With harmonic transition-state theory on optB88-vdW//rev-vdW-DF2, we obtain for MoOCl4* dissociation to MoCl4* + O* on Al/Mo(321) with 5.4 Al atoms/nm² (lateral cell area: 1.11 nm²) (remark: the same calculation in rev-vdW-DF2 missed its lab check on clean surfaces' barriers; an adsorbed state may be short-lived; it may split as it lands; may be too fast, as any rise to the separated fragments isn't counted) a log10 of the rate constant of the forward reaction in s⁻¹ at 200 °C of 9.0, a log10 of the rate constant of the forward reaction in s⁻¹ at 300 °C of 9.6 and a log10 of the rate constant of the forward reaction in s⁻¹ at 400 °C of 10.0.

Calculations on the reaction Ir(EtCp)(chd)* → Ir(EtCp)* + chd* on Ir(111) precovered with 5.6 CO per nm² (1.61 nm² cell, chd: 1,3-cyclohexadiene) with harmonic transition-state theory on rev-vdW-DF2 (remark: this method missed its lab check on clean surfaces' barriers; the barrier may be too high, as the path starts above the reactants' lowest state; any barrier to entering the layer is left out; DFT didn't follow the whole path; may be too fast, as any rise to the separated fragments isn't counted) yield a log10 γ (reaction probability per gas-phase collision with the surface, no blocking by the layer, 300 °C) of -6.7.

Calculations on Ti_Hf-F_i in monoclinic HfO2 in P21/c, no. 14 (charge -2, spin 1/2, about C1 symmetry, nucleus: Hf with 7 O at 2.02 to 2.27 Å, 3.34 Å from the atom with the most spin) with PBEsol on HSE06 geometries (remark: hardly checked against measurements for such a metal; the isotropic part lacks core polarization) yield an isotropic component of the ¹⁷⁷Hf hyperfine tensor of 3.29 MHz and a ¹⁷⁷Hf dipolar HFC A_dip (A∥ = A_iso + 2A_dip) of -0.18 MHz.

Calculations on a freestanding (001)-oriented ZrO2 thin film 2 cation layers thick, cut from the ferroelectric orthorhombic Pca2_1 phase (bulk polarization along c, 1×2 supercell, transfer of 1 O²⁻ per 53 Å² cell to the positive termination from the negative one, polarity assigned as cleaved) with r2SCAN on r2SCAN+rVV10 geometries (remark: not checked against measurements; the film left that phase as it relaxed, and what it became depends on the search; rough, as the bare film leaves this phase) yield a per-pair energy of adding charges to the surfaces of the bare film (negative means energetically favourable) of -1.019 eV.

With r2SCAN+rVV10 with HSE06 band edges, we obtain for C_i in alpha-As2Te3 (remark: a lower state may be missing; this method missed its lab check on levels) a ZPL energy for electron capture by the -1 charge state of 0.41 eV.

With r2SCAN on HSE06 geometries, we obtain for Co_Al in AlN (charge -1, spin 3/2, about C3v symmetry, nucleus: Al with 4 N at 1.84 to 1.91 Å, 3.11 Å from the atom with the most spin, mean of 6 alike) a ²⁷Al quadrupolar coupling constant of -4.49 MHz and a net spin within the atom's Voronoi cell of 0.007 electrons.

With DD-r2SCAN, we obtain for P on O's site in wurtzite ZnO in P63mc (net spin 0 μB at charge +5 and 1 μB at charge +4, in a metastable form at charge +5) (remark: it has rearranged away from the named sites; the same atoms are lower as another defect; one charge is never the lowest (negative U); an unsure charge correction) a (5+/4+) CTL above the VBM of 1.66 eV and a (5+/4+) CTL below the CBM of 1.68 eV.

With RPBE on r2SCAN geometries, we obtain for Pt interstitial in a-Ru46W28N26 (atom relaxed after insertion at the largest voids, unweighted mean over sites) (remark: the same calculation in r2SCAN missed its lab check; a learned potential made the glass; an estimate, as the glass settled further at some sites; single hops understate the barrier to diffusion) a dissolution energy at the saddle point of the lowest-barrier hop, relative to bulk Pt of 1.70 eV.

With optB88-vdW//rev-vdW-DF2, we obtain for the reaction Rh(cod)(Cp)* → Rh(cyclo[CCHCHCHCH])(cod)* + H* on Rh(211) precovered with 7.3 CO per nm² (1.78 nm² cell, cod: 1,5-cyclooctadiene) (remark: the same calculation in rev-vdW-DF2 missed its lab check on clean surfaces' barriers; an adsorbate's ring lies on the surface, and has nearly left its metal) an Ea from the adsorbed reactant of 1.28 eV.

Calculations on Cr_i in IrSi in Pnma, no. 62 with r²SCAN (remark: not checked against measurements) yield a solution energy of Cr relative to bulk Cr of 1.97 eV.

With r²SCAN, we obtain for an O atom (bonded to 1 In, 1 Ga and 2 Zn; 2.99 Å from the defect) at an O vacancy holding one H (charge -1; as H on metal; the missing O was bonded to 2 In and 2 Zn; nearest metals Zn at 1.9 Å, In at 2.1 Å, Zn at 2.7 Å, In at 3.0 Å and Ga at 3.2 Å) in a-InGaZnO (In:Ga:Zn = 1:1:2) (remark: not checked against measurements; a learned potential made the glass; metals trap two of the electrons, and in HSE06 such forms are almost never as stable as charge +1; without the cell's charged background, about 0.2 eV higher per unit of positive charge; with the core hole its sign may differ) an O 1s binding energy shift in the initial-state approximation, relative to the O mean in the pristine film of 0.21 eV and an O 1s BE shift (initial state only, same atom, defective minus pristine) of 0.03 eV.

Calculations on Si substituted for Mo at the coincidence interface of tetragonal MoSi2(110) and the Ru(0001) surface (1 antisite per 1.24 nm², 7:19 surface-cell coincidence, twist 4.2°, Ru strain 1.6% and 1.3%) with GGA-PBEsol (remark: the same calculation in r2SCAN missed its lab check; an idealized interface, with no sites tried inside the Ru; a lower structure may exist; a lower, rearranged form isn't counted; the conductor would break within itself first) yield a Rice–Wang ΔW_sep per antisite atom, antisite on the Ru fracture surface (negative = embrittling) of -1.40 eV.

With r2SCAN+rVV10, we obtain for a wurtzite-phase Al0.86B0.14N (0001) layer between two grounded N-terminated TaN (111) contacts (8 cation planes, ordered alloy with zigzag chains of the minority cation, rock-salt TaN strained to the film, single domain, planes counted from the interface the polarization points away from) (remark: not checked against measurements; an electrode reconstructed; an interface reacted) an electronic density of states D(EF) in cation layer 1 of 0.00037 per eV per cation, an electronic density of states D(EF) in cation layer 2 of 3.9e-05 per eV per cation, an electronic density of states D(EF) in cation layer 3 of 4.8e-06 per eV per cation, an electronic density of states D(EF) in cation layer 4 of 3.1e-06 per eV per cation, an electronic density of states D(EF) in cation layer 5 of 1.8e-05 per eV per cation and an electronic density of states D(EF) in cation layer 6 of 0.00013 per eV per cation.

Calculations on the band of the Ru-C stretch of CH bonded to two C and Ru (mixed with the skeletal bend at CH bonded to two C and Ru; one mode per cell) at the reacting site before the step C5H5* + H* → CpH (earlier: CpH dissociates at a bond to H) on Ru(0001) (clean) (A_cell = 1.0 nm²) with rev-vdW-DF2 (remark: such values missed their lab check in r2SCAN+rVV10) yield an ω_harm of 383 cm⁻¹.

Calculations on the bimolecular gas-phase exchange WCl5 + Al(C2H5)3 → W(C2H5)Cl4 + Al(C2H5)2Cl with CCSD(T)//ωB97X-D3(BJ) (remark: not checked against measurements; strong spin-orbit coupling is left out) yield a ΔH_rxn at 298 K of -103.2 kJ mol⁻¹.

Calculations on random substitution of nickel by copper in NiSi in Pnma, no. 62 (c = 6.2/100 per lattice site, or 12% relative to Ni sites only) with GGA-PBEsol yield a closest Cu···Cu contact of 2.59 Å, a d_min(Cu–Ni) of 2.59 Å, a d_min(Cu–Si) of 2.29 Å, a closest Ni···Ni contact of 2.61 Å, a d_min(Ni–Si) of 2.23 Å and a closest Si···Si contact of 2.57 Å.